GW (G0W0@r2SCAN) run on tetragonal Pd4TiZr2Sb4 in I-42m, No. 121 finished: calculated bandgap = 0.71 eV
r2SCAN run on tetragonal YSr in P4/nmm, No. 129 finished: D(EF) = 0.87 per eV per atom
r2SCAN run on orthorhombic AgZr2Sc in Pmma, No. 51 finished: interstitial electron count per f.u. = 0.04
HSE06 run on rhombohedral RhInSr3O6 in R-3c, No. 167, point defect Fe_Rh finished: acceptor level (0/−1) above Ev = 2.44 eV, acceptor level (0/−1) below Ec = 0.88 eV
r2SCAN+rVV10 with HSE06 band edges run on cubic PbS(110) contacted by orthorhombic CoGe2(110) (remark: this method failed a lab check: a barrier's change between two metals on one substrate) finished: n-type SBH = -0.09 eV
r2SCAN run on rhombohedral IrRh2RuLa6 in R3, No. 146 finished: iridium electric field gradient (Vzz) = -14.4 ×10²¹ V/m², EFG asymmetry (Ir) = 0.00
r2SCAN+SOC run on tetragonal CoLa2Sb4 in P-4m2, No. 115 finished: anisotropy constant K = 0.072 MJ/m³, magnetic anisotropy energy (MAE) = 0.087 meV per magnetic atom
r2SCAN+U shifted to the HSE06 gap run on tetragonal CeSr2NaF8 in I-4m2, No. 119 finished: long-wavelength limit of the optical refractive index n∞ = 1.45, electronic part of the relative permittivity (εel) = 2.09, refractive index n (λ = 589 nm) = 1.45, optical birefringence (λ → ∞) = 0.005, birefringence at 589 nm = 0.006, Abbe number Vd = 110